DFT results

rev-vdW-DF2 gives Al(C2H5)3I/D0_23-ZrAl3(110) (Al-terminated) (remark: this method missed its lab check) a formation energy w.r.t. Al(s) + CH4(g) + HI(g) + H2(g) of 1.61 eV.
PBEsol ΔSCF on r2SCAN geometries predicts that Zr on In's site next to interstitial F in bixbyite In2O3 (Ia-3) (charge 0, on the In site with 6 O at 2.13 to 2.23 Å, atom: F with 1 Zr at 2.12 Å, 3 In at 2.21 to 2.73 Å and 6 O at 2.36 to 2.68 Å, part of the defect) (remark: such values missed their lab check, which had only other elements) has a F 1s core-level shift with respect to F_O in the +1 charge state of -1.09 eV.
r2SCAN+rVV10 gives the band of the rock of CH3 bonded to Si (the highest in wavenumber of 3 such; 3 modes per cell) at the reacting site before the step O-SiMe3* + SiCl4 → O-SiCl3* + SiMe3Cl (earlier: SiMe3(NMe2) binds at O-H and loses NMe2 as HNMe2) on α-cristobalite SiO2(101) surface with 4.9 single silanol groups per nm² (simulation cell of 1.6 nm²) a contribution of the assigned motion to the band of 68 %.
harmonic transition-state theory on r2SCAN+rVV10//rev-vdW-DF2 gives HCOOH* dissociation into HCO* and OH* on Ru(10-15) with 5.9 preadsorbed C2H5 per nm² (A = 1.35 nm²) (remark: the same calculation in rev-vdW-DF2 missed its lab check on clean surfaces' barriers; the layer rearranges into a higher form than its reference, and a lower one may exist; the layer rearranges into a lower form than its reference; the layer has a lower arrangement that the search missed; the barrier may be too high, as the path starts above the reactants' lowest state; the search may have missed a lower arrangement of the layer) a log10 of the reverse rate coefficient in s⁻¹ per surface site at 300 °C, for unit coverages of the reacting species of -0.8.
B2GP-PLYP-D3(BJ)//ωB97X-D3(BJ) gives gaseous Pt(CO)3(CNMe) (name: tricarbonyl(methyl isocyanide)platinum) (remark: not checked against measurements) a vertical ionization energy of 8.48 eV, an AIE of 7.54 eV, an adiabatic EA (anion relaxes to weakly associated fragments) of 0.78 eV and an anion vertical detachment energy (anion consists of loosely bound fragments) of 1.79 eV.
RPBE + dilute-defect thermodynamics gives Al6Re (Cmcm) (Re-rich by 0.2 at.%) (remark: the same calculation in r2SCAN missed its lab check on diffusion in compounds) an effective Arrhenius activation energy at 300 °C for vacancy-mechanism diffusion along [010] via V_Al, vacancy formation included of 1.36 eV and an apparent activation energy for b-axis diffusion at 300 °C, Al interstitial mechanism, formation plus migration of 2.17 eV.
HISS predicts that an In vacancy near the pseudomorphic In0.5Ga0.5As/InP(001) interface (6.7 Å into the InP from interface 1, site bonded to 4 P) (remark: one site in one model; one charge is only metastable; the defect moves or rebonds away from this site; not converged with the cell's size; the same calculation in HSE06 missed its lab check) has a defect transition level (0/-1) above EV of In0.5Ga0.5As of 1.00 eV.
transition-state theory on r2SCAN-D4//PBE0-D3(BJ) with Lindemann falloff gives the gas-phase reaction Sc(Me-amd)3 → Sc(CH3NC(CH2)NCH3)(Me-amd) + HMe-amd (HMe-amd: N,N'-dimethylacetamidine, Me-amd: N,N'-dimethylacetamidinate) (remark: the same calculation in ωB97M-V missed its lab check on main-group rates; the saddle lies below the separated products) an upper-limit log10 k (k in s⁻¹) at 300 °C with 100 Pa of N2 as bath gas of -5.7.
DD-PBE0 on HSE06 geometries gives Nb on Hf's site next to interstitial F in monoclinic HfO2 (P21/c) (charge -1, spin 1/2, about C1 symmetry, nucleus: O with 2 Hf at 2.04 to 2.05 Å and 1 Nb at 2.09 Å, 2.09 Å from the atom with the most spin) a ¹⁷O isotropic hyperfine coupling constant of 1.16 MHz, a ¹⁷O anisotropic hfi parameter (A∥ − a)/2 of -3.85 MHz and a net unpaired spin inside the atomic Voronoi polyhedron of 0.031 electrons.
rev-vdW-DF2//r2SCAN+rVV10 gives Rh(111) + 16.1 S/nm² (adsorbed on the bare surface) (cell area 0.75 nm²) (remark: a rebuilt layer, which a real surface needn't reach; r2SCAN+rVV10 missed its lab check on level shifts; r2SCAN+rVV10's magnetism here may be an artefact) an electron work function of 5.23 eV and a work function change relative to the unmodified surface of -0.21 eV.
HSE06 ΔSCF on r2SCAN geometries predicts that a Ga atom (neighbours O at 1.82, 1.83, 1.88 and 1.90 Å; nearest metal Ga at 2.84 Å; 2.56 Å from the defect) at interstitial H (charge +1; as a hydroxyl; nearest metals Ga at 2.4 Å, Ga at 2.5 Å, Ga at 2.5 Å, Ga at 2.6 Å and In at 3.2 Å) in In-Ga-O in the amorphous phase (In:Ga at. ratio 1:1) (remark: not checked against measurements; a learned potential made the glass; without the cell's charged background, about 0.2 eV higher per unit of positive charge) has an EB(Ga 2p) − ⟨EB(Ga 2p, defect-free film)⟩ of 0.19 eV.
HSE06 predicts that (V_O + H) near the interface of β-Ga2O3(-201) with overlying amorphous SiO2 (depth 1.0 Å in β-Ga2O3 (from interface 1)) (remark: one site in one model; the passivant doesn't stay bonded at the defect; its depth differs with its charge) has a spin-only total magnetic moment of the supercell, charge state +1 of 0.00 Bohr magnetons, a shortest bond distance from the H atom, to a neighbouring O, charge state +1 of 0.976 angstrom and a q_IAO(H), charge state +1 of 0.40 e.
r2SCAN ΔSCF predicts that Sn at the Cd position (Sn(Cd)) in zinc blende cadmium(II) telluride (charge 0, atom: Te with 3 Cd at 2.83 Å and 1 Sn at 3.06 Å, 3.1 Å from the defect) (remark: such values missed their lab check, which had only other elements) has a Te 3d binding energy shift with respect to the pristine bulk of -0.26 eV, an initial-state term of ΔEB(Te 3d) (defective minus perfect crystal) of -0.12 eV and a core-hole screening component of the tellurium 3d XPS chemical shift vs. the defect-free crystal of -0.14 eV.
r2SCAN predicts that Ni at the In position (Ni(In)) in ordered In0.5Al0.5P (P-4m2) (remark: this charge state isn't settled) has a Q_Bader(Ni), q = +1 of 0.40 e and a Q_Bader(Ni), q = 0 of 0.48 e.
PBEsol on HSE06 geometries gives a complex of Fe at the Ga position and Be at an interstitial site (Fe(Ga)–Be(i)) in alpha-gallium(III) nitride (charge +1, spin 2, about Cs symmetry, nucleus: Ga with 4 N at 1.92 to 1.96 Å, 3.23 Å from the atom with the most spin) a ⁶⁹Ga nuclear quadrupole coupling eQV_zz/h of 4.65 MHz and a net unpaired spin inside the atomic Voronoi polyhedron of 0.013 electrons.
HSE06 gives a complex of Al at the Si position and Al at the Si position (Al(Si)–Al(Si)) in 4H-carborundum (P63mc) (4H polytype, charge -1, spin 1/2, on the hexagonal site of Si and the hexagonal site of Si, about Cs symmetry, nucleus: Si with 4 C at 1.85 to 1.90 Å, 3.57 Å from the atom with the most spin, mean of 4 alike) (remark: the isotropic part lacks core polarization) an A_iso(²⁹Si) of 9.30 MHz and a b(²⁹Si) (A∥ = a + 2b) of 0.14 MHz.